Computed values

Within HISS, Bi substituting for Zr (8-fold site) in Mn5Si3-type Zr5Si3 [P63/mcm] (10% Bi) is found to have an average DOS within approximately ±0.4 eV of the Fermi level of 0.484 states/eV per atom. A neutral Ag vacancy (next to 8 Ag, 1 Mg and 3 Y) in MgYAg6 [C2/m] (32-atom cell) was studied in LDA, where its average DOS within approximately ±0.4 eV of the Fermi level equals 0.408 states/eV per atom. Within LDA, Cd substituting for Cu in Cu2GeTe3 [Imm2] (10% Cd) is found to have an average DOS within approximately ±0.4 eV of the Fermi level of 0.271 states/eV per atom. Within r2SCAN+D3(BJ)-ATM, monoclinic ordered Hf<sub>0.5</sub>Zr<sub>0.5</sub>Ta<sub>0.25</sub>Nb<sub>0.75</sub>Sn [C2] is found to have an average DOS within approximately ±0.4 eV of the Fermi level of 0.532 states/eV per atom. Within HSE, nitrogen at the carbon position (next to 3 Si and 1 Ti) in trigonal NbTi<sub>2</sub>Si<sub>2</sub>C<sub>5</sub> [P3m1] (sublattice concentration 1/15) is found to have an average DOS within approximately ±0.4 eV of the Fermi level of 0.268 states/eV per atom. A neutral Nb-on-Hf antisite in Hf2ZrNbN4 [P4/mmm] (32-atom cell) was studied in GGA-PBEsol, where its average DOS within approximately ±0.4 eV of the Fermi level equals 0.370 states/eV per atom. Co substituting for Ru (site 5 of 7) in Ru7Rh2Ni [P3m1] (14.3% Co) was studied in HSE (remark: doubtful: the cell isn't fully relaxed), where its average DOS within approximately ±0.4 eV of the Fermi level equals 0.658 states/eV per atom, its spin polarisation near the Fermi level equals -6.65 %, its total spin moment per cell equals 3.598 μ_B and its largest single-site spin moment (m<sub>max</sub>) equals 2.301 μ_B. A neutral tantalum monovacancy (next to 4 Ru and 4 Ta) in cubic Ta<sub>3</sub>Ru [Fm-3m] (supercell size: 32 atoms) was studied in TM, where its average DOS within approximately ±0.4 eV of the Fermi level equals 0.782 states/eV per atom. Within GGA-PBEsol, rhombohedral Ti<sub>6</sub>Zn<sub>7</sub> [R-3m] is found to have an average DOS within approximately ±0.4 eV of the Fermi level of 0.942 states/eV per atom, a spin polarisation near the Fermi level of -4.56 % and a largest single-site spin moment (m<sub>max</sub>) of 0.954 μ_B. Within rev-vdW-DF2, hafnium at the calcium position in tetragonal Ca<sub>6</sub>YSe<sub>8</sub> [I4/mmm] (sublattice concentration 1/12) is found to have an average DOS within approximately ±0.4 eV of the Fermi level of 0.006 states/eV per atom. Within r²SCAN, a neutral copper monovacancy in triclinic CaAu<sub>10</sub>Cu<sub>2</sub> [P-1] (supercell size: 26 atoms) is found to have an average DOS within approximately ±0.4 eV of the Fermi level of 0.272 states/eV per atom. Gold at the silver position (site 2 of 3) in trigonal Ag<sub>2</sub>Cu [P-3m1] (sublattice concentration 1/24) was studied in GGA-PBEsol, where its average DOS within approximately ±0.4 eV of the Fermi level equals 0.279 states/eV per atom.